Computed values

Calculations on LuO2 (C2/m, #12) with MACE-MPA-0 (machine-learned potential) yield a cell volume per atom of 12.2 Å^3/atom. Calculations on P_i^{×} in K2NaInP2 (C2/c, #15) (24-atom cell) with r²SCAN yield a largest atomic spin magnetic moment of 0.176 μ_B. Calculations on the (11-20) surface of RuIrPd (P3m1) (6.8 Å film) with r²SCAN yield a specific surface energy of 2.69 J m⁻². With rev-vdW-DF2, we obtain for an atomically thin sheet of Mo3S2Se3Te (Cm, #8) (1 layer) (remark: doubtful) a valence band maximum below the vacuum level of 5.14 eV.